First-principles data

Zn<sub>6</sub>S<sub>5</sub>Te in Cm, No. 8, +2% uniaxial strain along [100] by GGA-PBE → longest Zn–X distance (X = first-shell neighbor) 2.622 angstrom, average Poisson strain -0.553 %
ordered Mg<sub>0.25</sub>Zn<sub>0.75</sub>O in Amm2, No. 38, -3% uniaxial strain along [010] by GGA-PBE → longest Zn–X distance (X = first-shell neighbor) 2.047 angstrom, average Poisson strain 0.873 %
Hg<sub>4</sub>Zn<sub>2</sub>Se<sub>3</sub>Te<sub>3</sub> in Pm, No. 6, +1% biaxial strain in the (100) plane by GGA-PBEsol → longest Zn–X distance (X = first-shell neighbor) 2.673 angstrom, ε<sub>zz</sub> (z normal to the (100) plane) -1.079 %
MgZn<sub>2</sub>O<sub>3</sub> in Cmc2<sub>1</sub>, No. 36, -3% uniaxial strain along [010] by GGA-PBEsol → longest Zn–X distance (X = first-shell neighbor) 1.983 angstrom, average Poisson strain 1.078 %
NaZnHCl2 in Pmmm, no. 47, at 20 GPa by GGA-PBE → longest Zn–X distance (X = first-shell neighbor) 1.586 angstrom, ΔV/V -24.09 %
Pb<sub>3</sub>Zn<sub>2</sub>SeTe<sub>4</sub> in C2/m, No. 12, -0.8% uniaxial strain along [100] by r²SCAN → longest Zn–X distance (X = first-shell neighbor) 2.714 angstrom, average Poisson strain 0.185 %
MgCdZn<sub>2</sub>Te<sub>4</sub> in Pm, No. 6, -0.75% biaxial strain in the (001) plane by GGA-PBE → longest Zn–X distance (X = first-shell neighbor) 2.693 angstrom, ε<sub>zz</sub> (z normal to the (001) plane) 0.599 %
Mg5ZnO6 in Cmmm, +0.5% biaxial strain in the (001) plane by GGA-PBEsol → longest Zn–X distance (X = first-shell neighbor) 2.151 angstrom, ε<sub>zz</sub> (z normal to the (001) plane) -0.348 %
CdZn3O4 in Amm2, -1% biaxial strain in the (001) plane by GGA-PBE → longest Zn–X distance (X = first-shell neighbor) 2.057 angstrom, ε<sub>zz</sub> (z normal to the (001) plane) 1.508 %
Ni5AuZn6 in Pmmm, +0.5% uniaxial strain along [100] by GGA-PBEsol → longest Zn–X distance (X = first-shell neighbor) 2.874 angstrom, average Poisson strain -0.193 %
ordered Mg<sub>0.5</sub>Zn<sub>0.5</sub>O in Pmn2<sub>1</sub>, No. 31, -1% biaxial strain in the (001) plane by GGA-PBEsol → longest Zn–X distance (X = first-shell neighbor) 1.987 angstrom, ε<sub>zz</sub> (z normal to the (001) plane) 1.053 %
CdZnW<sub>2</sub>O<sub>8</sub> in P2, No. 3, at 5 GPa by GGA-PBEsol → longest Zn–X distance (X = first-shell neighbor) 2.225 angstrom, ΔV/V -3.232 %
ordered ZnS<sub>0.5</sub>Se<sub>0.5</sub> in Pmn2<sub>1</sub>, No. 31, +1.6% biaxial strain in the (010) plane by r²SCAN → longest Zn–X distance (X = first-shell neighbor) 2.464 angstrom, ε<sub>zz</sub> (z normal to the (010) plane) -1.244 %
Cd<sub>5</sub>ZnSSe<sub>5</sub> in Cm, No. 8, +1.2% uniaxial strain along [010] by r²SCAN → longest Zn–X distance (X = first-shell neighbor) 2.527 angstrom, average Poisson strain -0.421 %
CdZnSeTe in Pmm2, No. 25, -0.8% biaxial strain in the (100) plane by GGA-PBE → longest Zn–X distance (X = first-shell neighbor) 2.650 angstrom, ε<sub>zz</sub> (z normal to the (100) plane) 0.676 %
ordered Cd<sub>0.25</sub>Zn<sub>0.75</sub>Se in Pmm2, No. 25, +1.2% biaxial strain in the (100) plane by GGA-PBE → longest Zn–X distance (X = first-shell neighbor) 2.525 angstrom, ε<sub>zz</sub> (z normal to the (100) plane) -0.898 %